Simulation summary

An O atom (bonded to 2 In and 1 Zn at 1.85 to 2.10 Å) in low-density amorphous structure of InGaZnO4 at 5.24 grams per cubic centimetre (quenched structure 3, no defects) was studied in r²SCAN (remark: such values missed their lab check; a learned potential made the glass), where its ¹⁷O quadrupolar coupling constant C_Q equals 4.84 MHz and its electric field gradient asymmetry parameter equals 0.44.